DFT results

* In4MnSr (Cmcm): r²SCAN average Bader charge of Sr 1.34 e, average Bader charge of Mn 0.16 e, average Bader charge of In -0.38 e
* YPdAl2 (Cmcm): r²SCAN free-carrier plasma energy without interband screening 3.84 eV, smallest eigenvalue of the unscreened plasma frequency tensor 3.04 eV, lowest plasmon energy 15.00 eV, plasmonic quality factor −ε1/ε2 at 633 nm 0.22, fraction of incident sunlight absorbed by an opaque specimen 43 %, T_vis of a 10 nm film 25 %
* InIr2Y6 (Immm): r²SCAN ε′(633 nm) -0.28, imaginary permittivity ε″ at 633 nm 19
* Pd3NiHf3As4 (Pm): r²SCAN average Bader charge of Hf 1.72 e, average Bader charge of Ni -0.18 e, average Bader charge of Pd -0.46 e, average Bader charge of As -0.90 e
* PtRb2S2 (Cmc21): r2SCAN+rVV10 energy above the convex hull 31 meV per atom, cohesive energy per atom 3.86 eV per atom, density 5.36 g cm⁻³, formation energy with SOC -1.064 eV per atom
* tribarium diantimonide (Ba3Sb2) (I-42d): r2SCAN+rVV10 ΔEf -1.30 eV per atom; vs experiment: Ba3Sb2 (phase not stated): formation enthalpy -733 kJ/mol, or -1.52 eV/atom
* ZnYRbSe3 (Cmcm): r2SCAN+rVV10 electron mass parallel to the a-axis 0.30 m0, effective electron mass in the c direction 1.1 m0, b-axis electron effective mass 1.5 m0
* GaBiCaO5 (C2/c): r2SCAN shifted to the HSE06 gap static refractive index n(0) 2.00, electronic dielectric constant 3.98, refractive index at a wavelength of 589 nm 2.08, long-wavelength Δn 0.040, birefringence at 589 nm 0.052, threshold energy for direct absorption of 1 per micrometer 3.05 eV
* Mg7Eu6H26 (C2/m), Eu-151 Moessbauer spectrometry: r²SCAN average isomer shift relative to EuF3 -12.2 mm/s
* SnSc2K2Se6 (C2/m): r2SCAN + SOC valence-band spin-splitting energy 0.00 meV, valence-band spin-splitting constant 0.00 eV Å, spin splitting ΔCB 0.00 meV, spin-splitting parameter α of the conduction band 0.00 eV Å
* WNa3H8 (I-42m): r²SCAN ab-plane effective electron mass 14 m0, effective electron mass in the c direction 6.4 m0
* Sn2Al4NiCa2 (I4/mmm): r²SCAN Ca 3d partial density of states at the Fermi level per eV per Ca atom 0.47, Ni 3d partial density of states at the Fermi level per eV per Ni atom 0.26, Al 3p partial density of states at the Fermi level per eV per Al atom 0.13, Sn 5s partial density of states at the Fermi level per eV per Sn atom 0.021, Sn 5p partial density of states at the Fermi level per eV per Sn atom 0.34
* P6Cl18N4 (P21/m): r2SCAN+rVV10 ΔEf -0.79 eV per atom
* GaMn5S8 (F-43m): r²SCAN volume dependence of the magnetic moment, ∂ln m/∂ln V 0.47, hydrostatic bulk modulus 75.6 GPa
* AgPd2Y2 (P4/mbm): r²SCAN V/N 21.4 Å³/atom
* TiAt2O7 (Cmcm): r²SCAN computed minimum direct band gap 2.58 eV, computed band gap with SOC 1.90 eV, computed lowest direct bandgap including spin-orbit interaction 2.09 eV